SevenNet-l3i5 (machine-learned potential) gives the (001) surface plane of KTcO3 [P21/m] (6.5 Å film) a surface energy of 0.13 J/m2.
SevenNet-0 (machine-learned potential) gives the (100) surface plane of YSc2Sb3 [I4/mmm] (4.2 Å film) a surface energy of 0.87 J/m2.
rigid-ion Morse (force field) gives strontium metasilicate [R-3m] a shear modulus (Hill average) of 70.08 GPa, a Young's modulus (Hill average) of 181.9 GPa, an elastic constant C11 of 251.0 GPa, an elastic constant C12 of 114.7 GPa, an elastic constant C13 of 52.40 GPa and an elastic constant C33 of 420.2 GPa.
HSE06 gives the (110) surface plane of IrCoCuAl [F-43m] (4.1 Å film) (remark: doubtful: it includes the strain energy of another functional's geometry) a surface energy of 1.70 J/m2.
r2SCAN gives Cd2TeSe [P-4m2] a volume of 32.0 Å³/atom.
r²SCAN+D3(BJ)+SOC gives the (11-20) surface plane of Zr3NbGa2C2 [P3m1] (8.1 Å film) (remark: doubtful: it includes the strain energy of another functional's geometry) a surface energy of 2.41 J/m2.
PBEsol predicts that a Pt atom occupying an Au lattice site (PtAu) in L12 Au3Cu (1 in 24) has a density of states within about 0.4 eV of the Fermi level of 0.282 states/eV per atom.
r2SCAN gives CaLaAuSn [F-43m] a computed gap between filled and empty levels of 0.000 eV.
PBEsol gives LaRuIrB2 [I-4m2] a density of states within about 0.4 eV of the Fermi level of 0.364 states/eV per atom.
PET-MAD-S 1.6+D3(BJ) (machine-learned potential) predicts that a sheet of Al2B4N5P [R3] (1 layer) has a cleavage energy of 0.40 J/m2.
PBEsol gives a film, in (10-10) orientation, of Hf3RhCo2Al3 (about 12 Å thick (on the ordered crystal's own axes), with Nb for the outermost Hf) a work function of 4.32 eV.
PBEsol predicts that Mn3FePdNi5 [Pmm2] has a Poisson's ratio (Hill average) of 0.316, a longitudinal speed of sound in a polycrystal of 5.266 km/s, a transverse speed of sound in a polycrystal of 2.732 km/s and an elastic Debye temperature of 401.7 K.